Simulation summary

Calculations on the (11-20) face of TaNiGa [P-6m2, hexagonal] (slab thickness = 8.2 Å) with PBEsol yield a density of states within about 0.2 eV of the Fermi level of 0.909 states/eV per atom.
With LDA, we obtain for the (10-10) surface of Zr2Ge [P-62m] (19.2 Å film) a density of states within about 0.2 eV of the Fermi level of 0.851 states/eV per atom.